Computed values

Crystal	Symmetry	Functional	max. Γ phonon freq. (computed cell) [cm^-1]
D022 TiAl3	I4/mmm	MACE-MPA-0 (machine-learned potential)	336.3
NaLi2O3	R32	MACE-MPA-0 (machine-learned potential)	724.5